Within HSE06@PBE, a free-standing 2D crystal of Sb2Se2S (remark: doubtful) is found to have an E_vac − E_CBM of 4.23 eV.
Within BEEF-vdW, As substituting for Si (site 1 of 2) in MgRh2Zn3Si2 (space group P3m1) (1 in 8) is found to have a ΔE_sub of 0.53 eV.
A neutral vacant O site (site 4 of 4) in ordered Mg0.125Zn0.875O (space group C2, #5) (vs. pure elements, 32 atoms/cell) was studied in MACE-MPA-0+D3(BJ) (machine-learned potential), where its ΔE_f equals 4.78 eV.
Within HISS+SOC, La2Ni3Si2(100) surface (space group C2/m, #12) (t_film = 9.5 Å) is found to have a calculated VBM–CBM gap of 0.00 eV.
An In-for-Au substitution in LaAuBi (space group P6_3/mmc, #194) (substituted fraction x = 1/12) was studied in MS-PBEl (remark: doubtful: it includes the strain energy of another functional's geometry), where its ΔE_sub equals 1.50 eV.
Within GGA-PBEsol, the (100) surface of Na5H4F (space group C2/m) (9.7 Å film) is found to have a specific surface energy of 0.73 J m-2.
Within GGA-PBEsol, RuAsTe(001) surface (space group P2_1/c, #14) (t_film = 14.7 Å) is found to have an E_vac − E_F of 4.59 eV.
A neutral vacant Se site (site 1 of 2) in a sheet of HBiSe2O6 (supercell of 30 atoms) was studied in HISS, where its calculated largest eigenvalue gap in the neighborhood of the Fermi level equals 4.104 eV, its calculated E_gap (HOMO-LUMO) equals 4.104 eV, its total magnetic moment per cell equals 2 μ_B and its maximum local spin moment equals 0.650 μ_B.
A Cl-for-O substitution in spinel Mg2VO4 (doped with 12.5% chlorine) was studied in LDA, where its density of states within about 0.4 eV of the Fermi energy equals 0.396 states/eV per atom, its spin polarization around the Fermi energy equals 99.30 %, its total magnetic moment per cell equals 3 μ_B and its maximum local spin moment equals 1.569 μ_B.
Rh2Pt3 (space group I4/mmm, #139) was studied in r²SCAN, where its density of states within about 0.2 eV of the Fermi energy equals 1.725 states/eV per atom.
Within HSE, Hf2Ni2Au (space group P4/mbm, #127) is found to have a calculated VBM–CBM gap of 0.00 eV.
The (11-20) surface of RuTlF6 (space group R-3m) (7.7 Å film) was studied in optPBE-vdW, where its VBM depth below vacuum equals 8.03 eV.
InSnBi (space group F-43m, #216) was studied in PET-OMat-S (machine-learned potential), where its bulk elastic modulus equals 41 GPa.
Within r2SCAN+rVV10, neutral Ta on the Ti site in TiAlTa2C4 (space group P2/m, #10) (supercell of 32 atoms) is found to have a density of states within about 0.4 eV of the Fermi energy of 0.231 states/eV per atom.
CaZnOS (space group P6_3mc, #186) was studied in HSE, where its formation energy per atom equals -1.98 eV/atom.
Within GGA-PBEsol, the neutral H interstitial in Na2CaSnBr6 (space group R3, #146) (supercell of 30 atoms) is found to have a total magnetic moment per cell of 1 μ_B and a maximum local spin moment of 0.261 μ_B.